DFT results

## TaInSe2 (P-6m2), Ga-for-In substitution, with 25% gallium
r2SCAN meta-GGA results
density of states within about 0.4 eV of the Fermi level: 0.377 states/eV per atom

## La2Al3In (Pmm2), Zn substituting for Al (next to 2 Al and 1 In), 16.7% Zn
WC results
density of states within about 0.4 eV of the Fermi level: 0.623 states/eV per atom